First-principles data

Task: estimate the r2SCAN meta-GGA result for Co6Ge2B(010) surface (space group Amm2, no. 38).
Answer: vacuum work function 4.65 eV

Task: estimate the r2SCAN meta-GGA result for Pd2In(001) surface (space group Pnma, no. 62).
Answer: vacuum work function 4.40 eV

Task: estimate the r2SCAN meta-GGA result for ZrMo2Al4(321) surface (space group I4/mmm, no. 139).
Answer: vacuum work function 4.14 eV

Q: What does r2SCAN meta-GGA give for ZrW2(111) surface (space group Fd-3m, no. 227)?
A: The vacuum work function is 3.00 eV.

Task: estimate the r2SCAN meta-GGA result for Sc4FeAl3(103) surface (space group P4/mmm, no. 123).
Answer: vacuum work function 3.75 eV

Task: estimate the r2SCAN meta-GGA result for Y2CdPb3(151) surface (space group Cmmm, no. 65).
Answer: vacuum work function 3.63 eV

Task: estimate the r2SCAN meta-GGA result for YMn2O6(10-10) surface (space group P-31m, no. 162).
Answer: vacuum work function 6.93 eV

Q: What does r2SCAN meta-GGA give for Ti10Ga3As3(10-12) surface (space group P-62m, no. 189)?
A: The vacuum work function is 4.11 eV.

Q: What does r2SCAN+rVV10 give for Ba5Bi3(0001) surface (space group P63/mcm, no. 193)?
A: The vacuum work function is 1.66 eV.

Task: estimate the r2SCAN+rVV10 result for Sc3CuSi2(001) surface (space group Pnma, no. 62).
Answer: vacuum work function 3.82 eV

Q: What does r2SCAN meta-GGA give for Sc2InN(10-12) surface (space group P63/mmc, no. 194)?
A: The vacuum work function is 3.22 eV.

Task: estimate the r2SCAN meta-GGA result for the (011) surface of Sc3Cu4Si4 (space group Immm).
Answer: vacuum work function 4.13 eV

Q: What does r2SCAN meta-GGA give for the (110) surface of Ti5VFe4 (space group P4/mmm)?
A: The vacuum work function is 4.49 eV.

Q: What does r2SCAN meta-GGA give for Ti3Nb3Sn2(0001) surface (space group R32, no. 155)?
A: The vacuum work function is 3.88 eV.

Task: estimate the r2SCAN meta-GGA result for Zr6N(2-1-11) surface (space group P-31m, no. 162).
Answer: vacuum work function 3.66 eV

Q: What does r2SCAN meta-GGA give for the (150) surface of C49 TiSi2 (space group Cmcm)?
A: The vacuum work function is 4.46 eV.
In experiments on TiSi2 (Fddd), the work function is 3.95 eV.

Task: estimate the r2SCAN meta-GGA result for the (010) surface of TiAsTe (space group Immm).
Answer: vacuum work function 4.96 eV

Q: What does r2SCAN meta-GGA give for Sc2Pt4Al3(021) surface (space group Cmce, no. 64)?
A: The vacuum work function is 4.46 eV.

Task: estimate the r2SCAN meta-GGA result for the (112) surface of NiIr3Si2 (space group P-4m2) (no spin).
Answer: vacuum work function 5.10 eV

Q: What does r2SCAN meta-GGA give for Sr3MgSi8(10-14) surface (space group R32, no. 155)?
A: The vacuum work function is 3.70 eV.

Q: What does r2SCAN meta-GGA give for CaGdO2(0001) surface (space group R-3m, no. 166)?
A: The vacuum work function is 3.50 eV.

Q: What does r2SCAN meta-GGA give for SrPd3Zn2(21-30) surface (space group P6/mmm, no. 191)?
A: The vacuum work function is 3.40 eV.

Q: What does r2SCAN meta-GGA give for Y2Rh3Ga5(101) surface (space group Ibam, no. 72)?
A: The vacuum work function is 3.96 eV.

Q: What does r2SCAN+rVV10 give for ZrCoP(101) surface (space group Pnma, no. 62) (no spin)?
A: The vacuum work function is 3.43 eV.